β-gallium(III) oxide, O$_{\mathrm{i}}$, charge -2, Cs symmetry
functional: HSE06 at r2SCAN's lattice
mean O–Ga distance over 3 neighbors of the defect O atom in a 80-site cell with one k-point: 2.042 Å

formation of adsorbed HCl from CoCl* and H*, leaving Co*, on Al/Co-terminated CoAl(110)
functional: rev-vdW-DF2
remark: this method missed its lab check; the program warned about an electronic state; no saddle was found on the path; the top lies below the separated reactants or products
peak energy of the proposed reaction pathway with respect to the separately adsorbed reactants: 1.93 eV

one Al atom dissolved in the fluorosilicate dielectric (SiOF) with 7% F, charge +1, Fermi level at mid-gap, mean over cells' lowest sites
functional: PBEsol on r2SCAN geometries
remark: not checked against measurements; the glass is a bond-switching model
dissolution energy relative to bulk Al: 1.35 eV
solution energy relative to a free Al atom: -2.46 eV

the reaction Ir(EtCp)* → Ir* + (EtCp)* on Si-terminated IrSi(011) (axes b < a < c)
functional: optB88-vdW//rev-vdW-DF2
remark: this method puts whole depositions too far uphill
surface reaction energy ΔE, each adsorbate in its own cell: 1.20 eV

second intermediate in the aqueous cleavage of the Si-Si bond of SiH2(SiH3)-SiH3 (a cluster model of silicon) by water (helped by NH3), 3 further explicit waters, etchant at 1 mol/L, associative path; at this point: with the bond broken and a new group on the center
functional: ωB97M-V/SMD//B3LYP-D4
net atomic charge of the silicon centre from intrinsic atomic orbitals: 0.84 e
intrinsic atomic orbital (IAO) charge of the departing silicon: -0.19 e
Wiberg bond index of the newly formed Si–O bond: 0.74

amorphous In-Ga-Zn oxide (In:Ga:Zn = 1:1:4), Ga atom (bonded to 4 O; 3.10 Å from the defect) at interstitial H (charge +1; as a hydroxyl; nearest metals Zn at 2.5 Å, Zn at 2.5 Å, In at 2.6 Å, Zn at 2.7 Å and In at 2.7 Å)
functional: r2SCAN
remark: such values missed their lab check; a learned potential made the glass; includes a lasting rearrangement of the glass
nuclear quadrupole coupling constant C_Q of ⁷¹Ga: 9.6 MHz
asymmetry parameter η of the electric field gradient tensor: 0.62

the gas-phase reaction B(vinyl)3 → BH(vinyl)2 + C2H2
functional: CCSD(T)//PBE0-D3(BJ)
remark: not checked against measurements
ΔH(298 K) of reaction: 183.7 kJ/mol

H_i defect in amorphous Ga-Zn oxide, cation ratio Ga:Zn = 1:2, 156-atom sample no. 7
functional: HISS + transition-state theory with r2SCAN prefactors
remark: a learned potential made the glass; the activation energy is too high, to judge by measurements
lg(D / cm² s⁻¹) at 100 °C, Fermi level at E$_C$, with trapping at charge -1: -22.0
lg(D / cm² s⁻¹) at 200 °C, Fermi level at E$_C$, with trapping at charge -1: -17.7
lg(D / cm² s⁻¹) at 300 °C, Fermi level at E$_C$, with trapping at charge -1: -14.8
lg(D / cm² s⁻¹) at 400 °C, Fermi level at E$_C$, with trapping at charge -1: -12.8

[Ba(H$_3$SiO$_4$)(H$_2$O)$_7$]+ in aqueous media, dodecahedral, singlet, ligand bound by 1 OH, protonated at O ×2 and coordinated O; ligand, in any protonation state: silicate
functional: B3LYP-D4/C-PCM with 12 explicit outer waters
mean bond length from Ba to the ligand's OH: 2.956 Å
⟨r(Ba–OH2)⟩: 2.856 Å
no. of H-bonds donated to outer H₂O: 13
number of HOH···solute hydrogen bonds from the outer waters: 6

bare (110) face of tungsten, tricarbonyl(cycloheptatriene)molybdenum adsorbed on a full inhibitor layer of (dimethylamino)trimethylsilane (bound by SiMe3(NMe2) → SiC5H14N* + ½ H2; 2.0 per nm²), less one molecule per cell,, 1.48 nm² cell, gas at 10 Pa
functional: transition-state theory on rev-vdW-DF2//r2SCAN+rVV10
remark: not checked against measurements; the adsorbed molecule has taken so much charge that it has all but reacted; with estimated vibrations
log10 of the equilibrium site occupancy (fraction of sites) by the intact molecule at 250 °C, neglecting reactions: 0.0

pair of neutral Si and Pt atoms in vacuum, lowest electronic state found, relative to the separate atoms
functional: scalar-relativistic MP2
remark: not checked against measurements
E$_{int}$ at R = 0.5 Å: 1563.9 eV
E$_{int}$ at R = 0.6 Å: 865.5 eV
E$_{int}$ at R = 0.7 Å: 512.3 eV
E$_{int}$ at R = 0.8 Å: 314.8 eV

the gas-phase dissociative ionization e⁻ + W(CO)5(PH3) → W(CO)5 + PH3⁺ + 2 e⁻
functional: ωB97M-V//ωB97X-D3(BJ)
remark: not checked against measurements
0 K thermochemical limit for the reaction: 11.49 eV

adsorbate-free Cu (111) facet, surface Cu atom (bonded to 9 Cu, and to Sn of the adsorbate; level with the adsorbate-free surface's top heavy atom; one of 2 alike) beside reacted SnCl4 (split into Cl2Sn (on Cu) and 2 × Cl (on Cu)), coverage 1.14 per nm²
functional: r2SCAN ΔSCF on r2SCAN+rVV10 geometries
remark: its lab check passed, but had no case like this; other products may be lower
Cu 2p3/2 core-electron binding energy (CEBE) from E$_F$ on a scale anchored to one measured line: 932.90 eV
ΔBE(Cu 2p3/2) vs. the substrate peak: 0.10 eV
ΔBE_initial(Cu 2p3/2) vs. substrate peak: 0.03 eV
core-hole screening contribution to the Cu 2p3/2 BE shift relative to the substrate signal: 0.07 eV

cyclo[CH$_2$CHCHCHCHCH] ring on Si-terminated MoSi$_2$(112) (tetragonal phase)
functional: rev-vdW-DF2
Bader charge on the adsorbate (net): -1.61 e
ΔΦ upon adsorption (1 adsorbate per 1.24 nm²): -0.26 eV
highest adsorbate normal-mode frequency (harmonic approximation): 3067 cm^-1

diamond-cubic germanium, (H$_{\mathrm{i}}$–Si$_{\mathrm{Ge}}$) defect complex, at the measured lattice, charge -1, C3v symmetry, local vibrational mode: the 2nd highest of 3, a bend or wag of H across its bond to Si, 2-fold degenerate
functional: HSE06
remark: the cell may be too small
ω$_{harm}$ (64-site cell, 1 k-point): 864 cm^-1

the aqueous reaction HF + SiF2(OH)(SiH3) → SiF3(OH) + SiH4, undissociated molecules at 1 mol/L in pure water, no explicit solvent
functional: PBE0-D3(BJ)/SMD//B3LYP-D4
remark: checked against only a few measurements; the continuum hydrates HF too weakly
change in Gibbs energy on reaction at 25 °C: -125.5 kJ/mol

hydrogenated amorphous SiCN with 39 atomic percent hydrogen (simulated as Si$_{36}$N$_{22}$C$_{28}$H$_{54}$), reaction Si-C + H2 → Si-H + H-C of one molecule with one Si-C bond, at one 1.85 Å bond picked as typical, with the attacked Si bonded to 1 H, 1 N and 2 C, and the leaving C to 1 H and 3 Si at angles of 106°, 110° and 116° to the bond
functional: r2SCAN+rVV10
remark: the glass is a bond-switching model; other bonds change too
ZPE correction to the TS energy (relative to the gas-phase molecule and the empty glass): 0.13 eV

atomic nitrogen incorporated interstitially just below the (111)-oriented Ir surface, the most weakly bound atom of an adsorbed layer of 10.3 N atoms/nm² (6 per cell), with the others left on the surface, most stable site up to 2.15 Å deep
functional: rev-vdW-DF2
maximum host displacement Δr$_{max}$ due to all N atoms in the cell: 0.72 Å
substrate distortion energy E$_{dist}$ per cell from all nitrogen atoms combined: 2.82 eV

gaseous TiF4(C2H4), name: (ethylene)tetrafluorotitanium
functional: ωB97X-D3(BJ)
stockholder (Hirshfeld) charge on Ti: 0.75 e
algebraically smallest Hirshfeld charge of an individual fluorine atom: -0.22 e
maximum Hirshfeld partial charge among the F atoms: -0.21 e
Hirshfeld group charge of the ethene (C2H4) moiety: 0.11 e

gas-phase dissociative electron attachment e⁻ + AlMe2Cl → AlMeCl + CH3⁻
functional: B2GP-PLYP-D3(BJ)//ωB97X-D3(BJ)
remark: not checked against measurements
0 K thermochemical limit for the reaction: 3.51 eV

cerium dioxide (CeO$_2$) [Fm$\bar{3}$m, #225], fluorite-type structure
functional: RPBE
length of lattice vector a: 5.509 Å
expt.: a = 5.402 Å (fluorite)

isolated slab with 6 metal-atom layers built from bulk P42/nmc Hf$_{0.5}$Zr$_{0.5}$O$_2$ in the (110) orientation, indexed on a 3.6 × 3.6 × 5.2 Å cell, Hf and Zr in alternate planes, at -3% biaxial strain, bare
functional: LDA on r2SCAN+rVV10 geometries
remark: not checked against measurements
energy of the equally strained parent crystal relative to the unstrained bulk monoclinic (P21/c) phase: 109.5 meV per cation

gaseous PbCl3, name: lead trichloride
functional: ωB97M-V without VV10//ωB97X-D3(BJ)
remark: not checked against measurements
orientationally averaged static electronic polarizability: 14.3 Å3

La,Al-codoped polar orthorhombic (Pca2_1) Hf$_{0.5}$Zr$_{0.5}$O$_2$ with La on 6.25% and Al on 6.25% of the cation sites and compensating vacancies on 3.12% of the O sites, stress-free, one quasi-random Hf14Zr14La2Al2O62 cell
functional: r2SCAN+rVV10
remark: not checked against measurements; the polar phase is strongly distorted
unit-cell dimension a: 5.256 Å
unit-cell parameter b: 5.063 Å
lattice parameter c: 5.101 Å

Si(100)-(2×1), with one H on each dimer atom, Cl atom (bonded to Zr; one of 4 alike) of intact adsorbed ZrCl4, coverage 0.85 per nm²
functional: PBEsol ΔSCF on r2SCAN+rVV10 geometries
remark: not checked against measurements
Cl 2p3/2 XPS chemical shift referenced to the Cl atom bonded to Zr in the free ZrCl$_4$ molecule: -1.79 eV

MoO2(HCl)N adsorbed on Mo/N-terminated β-Mo2N(001)
functional: rev-vdW-DF2
remark: some starts fell apart, so it may be short-lived
shortest Mo(adsorbate)–Mo(surface) bond length: 2.62 Å
minimum adsorbate–surface N–Mo distance: 2.10 Å
minimum adsorbate–surface O–Mo distance: 2.01 Å
adsorbate Mo–Cl bond length: 2.87 Å
adsorbate Cl–H bond length: 1.30 Å
adsorbate Mo–N bond length: 1.83 Å

the reaction Ru(Cp)* → Ru(cyclo[CCHCHCHCH])* + H* on Ru(0001) precovered with 3.9 N per nm², 1.02 nm² cell
functional: optB88-vdW//rev-vdW-DF2
remark: the same calculation in rev-vdW-DF2 missed its lab check on clean surfaces' barriers; the layer rearranges into a higher form than its reference, and a lower one may exist; the search may have missed a lower arrangement of the layer
forward activation barrier from the adsorbed reactant: 1.28 eV
reverse E$_a$ relative to isolated adsorbed products: 0.46 eV

baddeleyite-type hafnia, In$_{\mathrm{Hf}}$, charge 0, spin 1/2, about C1 symmetry, nucleus: O with 3 Hf at 2.09 to 2.15 Å and 1 O at 2.33 Å, 2.33 Å from the atom with the most spin
functional: DD-PBE0 on HSE06 geometries
remark: a lower, rearranged state exists
¹⁷O isotropic hyperfine coupling constant: -43.9 MHz
anisotropic ¹⁷O hyperfine coupling constant b (A∥ = a + 2b): -49.2 MHz
quadrupolar coupling constant χ of oxygen-17: -4.63 MHz
N↑ − N↓ in the atom's Voronoi cell: 0.301 electrons

bare anatase TiO2(001), etch step CH3Cl(g) → CH3 (on 1 O) + Cl (on 1 Ti) (CH3Cl breaking its C-Cl bond), 1.28 nm² cell
functional: transition-state theory on r2SCAN+rVV10
remark: not checked against measurements
log10 of the reaction rate per free site (s⁻¹) from the gas at 1 Torr and 25 °C: -3.0
log10 of the reaction rate per free site (s⁻¹) from the gas at 1 Torr and 250 °C: -1.0
log10 of the reaction rate per free site (s⁻¹) from the gas at 1 Torr and 600 °C: 0.3
log10 of the kinetic constant in s⁻¹ for the adsorbed molecule passing over the barrier at 25 °C: -1.9
log10 of the kinetic constant in s⁻¹ for the adsorbed molecule passing over the barrier at 250 °C: 4.1
log10 of the kinetic constant in s⁻¹ for the adsorbed molecule passing over the barrier at 600 °C: 7.3

H interstitial in 3:1:1 (In:Ga:Zn) amorphous In-Ga-Zn oxide, 168-atom sample no. 7
functional: r2SCAN
remark: a learned potential made the glass; the activation energy is too high, to judge by measurements
long-range E$_m$ from the lowest-energy site in the +1 charge state: 1.32 eV

amorphous Ga-Zn oxide (Ga:Zn = 1:1), O atom (bonded to 2 Ga and 1 Zn at 1.86 to 1.93 Å), defect-free, quenched sample 1
functional: r2SCAN with semicore states
remark: such values missed their lab check; a learned potential made the glass
C_Q(¹⁷O): 3.99 MHz

gas-phase dissociative ionization e⁻ + Rh(allyl)(CO)3 → Rh(CO)3 + allyl⁺ + 2 e⁻
functional: ωB97M-V//ωB97X-D3(BJ)
remark: not checked against measurements
0 K thermochemical limit for the reaction: 10.32 eV